Computed values

PdAuAl2 (space group P4/mmm) | HSE03 (remark: doubtful: it includes the strain energy of another functional's geometry) | energy relative to the P-3m1 structure: -101.8 meV/atom
TiCuB (space group Cmcm) | LAK (remark: doubtful: it includes the strain energy of another functional's geometry) | energy relative to the P-3m1 structure: -145.2 meV/atom
ZnAs2 (space group Pa-3) | PBEsol (remark: doubtful) | energy relative to the P-3m1 structure: 33.62 meV/atom
Sc2CI2 (space group R-3m), R-3m starting geometry | r2SCAN+D3(BJ) | energy relative to the P-3m1 structure: 0.53 meV/atom
SrTiV2O8 (space group P-3m1), started as P-3 | r2SCAN | energy relative to the P-3m1 structure: 0.00 meV/atom